Calculated properties

Within r2SCAN on rescaled PBEsol geometries, an isolated 1.2 nm thick (111) slab of cubic cobalt metal (Co) (space group Fm-3m, #225) (6 ML, T = 300 K, I ∥ [10-1]) (remark: not checked against measurements) is found to have a ballistic conductance per unit width G/W of 18.7 G₀/nm, a specific ballistic conductance G<sub>b</sub>/A of 1.19 ×10¹⁵ S/m², an area-normalized ballistic conductance relative to bulk of 0.917, a conductivity relative to bulk at the same constant relaxation time of 0.882 and a percentage of ballistic conductance carried by majority-spin electrons of 48 %. an individual Ti atom on the (100) surface of Cu (prior to any reaction with the substrate) was studied in DFT (PBEsol) (remark: the same calculation in r2SCAN+rVV10 missed its lab check), where its adatom adsorption energy vs. free atom, sign chosen so that positive means bound equals 4.13 eV. Within hybrid DFT (HSE06), tetragonal (P42/nmc) Hf0.5Zr0.5O2 with Al on 12.5% of the cation sites and F on 6.25% of the anion sites (stress-free, one quasi-random Hf14Zr14Al4O60F4 cell) (remark: the same calculation in r2SCAN+rVV10 missed its lab check; the tetragonal cell is distorted, and is tetragonal only on average) is found to have an average low-frequency dielectric constant at constant strain of 30.9, an ε<sub>min</sub>^S (static, smallest principal value) of 18.1, an intermediate principal static κ at fixed strain of 30.3 and a largest principal static dielectric constant at fixed strain of 44.4. the gas-phase reaction Mg(NH2)2 → Mg(NH2) + NH2 was studied in ωB97M(2)//PBE0-D3(BJ) (remark: not checked against measurements), where its BDE_298 equals 344.4 kJ/mol. Within hybrid DFT (HSE06), an O vacancy with added F near the interface of amorphous HfO2 on amorphous InGa3Zn2O8 (0.2 Å into the amorphous HfO2 from interface 1) (remark: one site in one model) is found to have a M<sub>tot</sub> (spin) for charge state +1 of 0.00 μ_B, a minimum bond length at the F atom (F–Hf bond), charge state +1 of 2.182 Å and an IAO charge of the F atom, charge state +1 of -0.51 e. Within hybrid DFT (HSE06), cobalt at an interstitial site (Co<sub>i</sub>) in 4H-carborundum (4H polytype, charge 0, spin 1/2, about Cs symmetry, nucleus: C with 4 Si at 1.84 to 1.97 Å and 1 Co at 2.03 Å, 2.03 Å from the atom with the most spin) (remark: this charge is never the stable one) is found to have a ¹³C hyperfine A-tensor eigenvalue closest to zero of 0.25 MHz, a principal ¹³C hyperfine coupling constant of intermediate magnitude of 5.89 MHz, a ¹³C hyperfine principal value A<sub>zz</sub> (largest in magnitude) of 7.90 MHz and a core-polarization correction to the ¹³C Fermi-contact hyperfine coupling of -1.90 MHz. Within ωB97M-V/SMD//B3LYP-D4, the second transition state in the aqueous oxidation of the Ga-As bond of Ga(OH)2(H2O)-AsH2 (a cluster model of GaAs) by H2O2 (3 further explicit waters, etchant at 1 mol/L, multistep oxidation; at this point: 2 H transfers) is found to have a Wiberg bond order (WBO) of the gallium–arsenic bond to the leaving group of 0.68, a q<sub>IAO</sub>(central Ga) of 1.18 e and an IAO partial charge of the leaving arsenic atom of 0.84 e. the dissociation of adsorbed SiCl<sub>3</sub>CH<sub>3</sub> into adsorbed CH<sub>3</sub> and SiCl<sub>3</sub> on the Si-terminated C54 TiSi<sub>2</sub>(111) surface was studied in RPBE//rev-vdW-DF2, where its transition-state energy relative to the gas-phase reactant equals 2.58 eV.